DFT results

Within RPBE, diffusion of the Si vacancy along the coincidence interface of tetragonal WSi2(110) with Ta-terminated WC-type TaN(0001) (lattices matched 4:9 by surface cells, in-plane rotation 0.2°, TaN lattice strained to fit by 3.1% and 2.3%) (remark: the same calculation in r2SCAN missed its lab check; an idealized interface) is found to have a migration barrier along [-111] of 0.92 eV, an Em in the plane, perpendicular to [-111] of 1.18 eV, a lowest activation energy for migration along the boundary minus that in the bulk of 0.30 eV and a migration barrier in the easiest direction minus the bulk's, plus the segregation energy of -0.87 eV.

Within HSE06 on r²SCAN+rVV10 geometries, an unsupported (110) nanosheet comprising 8 cationic layers of m-HfO2 (P21/c) (substitutional NH on O sites, 3 per side per 38 Å² cell) (remark: not checked against measurements; sensitive to the arrangement of H) is found to have an absolute vacuum-level difference between the two surfaces of 0.01 eV and an ionisation potential shift relative to the clean slab (measured from the bulk valence band maximum, averaged over the two faces) of -0.86 eV.

interstitial O2 in amorphous In-Zn-O (In:Zn = 5:1) (charge 0, as a triplet O2 molecule, with O bonded to In at 2.64 Å, and O bonded to In at 2.47 Å) was studied in DFT (r2SCAN) (remark: a learned potential made the glass), where its bond length d(O-O) equals 1.216 Å, its wavenumber of the highest harmonic normal mode of the defect in a frozen host equals 1475 cm-1 and its mean q_Bader of that O equals -0.08 e.

Within ωB97X-D3(BJ), gaseous SnH2Cl (name: chlorodihydridotin) is found to have a harmonic wavenumber of normal mode 1 of 6 in order of increasing frequency of 378 cm-1, a harmonic wavenumber of normal mode 2 of 6 in order of increasing frequency of 495 cm-1, a harmonic wavenumber of normal mode 3 of 6 in order of increasing frequency of 576 cm-1, a harmonic wavenumber of normal mode 4 of 6 in order of increasing frequency of 701 cm-1, a harmonic wavenumber of normal mode 5 of 6 in order of increasing frequency of 1888 cm-1 and a harmonic wavenumber of normal mode 6 of 6 in order of increasing frequency of 1924 cm-1.